Within HSE06 hybrid DFT, a Re atom occupying an Y lattice site (Re_Y) in fergusonite yttrium orthoniobate (space group C2/c) (on 1 of 8 sublattice sites) (remark: doubtful: two programs disagree under PBEsol) is found to have a maximum spin magnetic moment on a single atom of 1.248 μ_B. Cs4RuO4 (space group I4/m) was studied in r2SCAN meta-GGA (remark: not the ground state), where its maximum spin magnetic moment on a single atom equals 1.154 μ_B. The (110) surface of ZrCo2Al (space group Fm-3m) (6.4 Å film) was studied in DFT-LDA, where its maximum spin magnetic moment on a single atom equals 0.000 μ_B. Within DFT-LDA, a 2D form of MnCa₂I₆ is found to have a maximum spin magnetic moment on a single atom of 4.759 μ_B.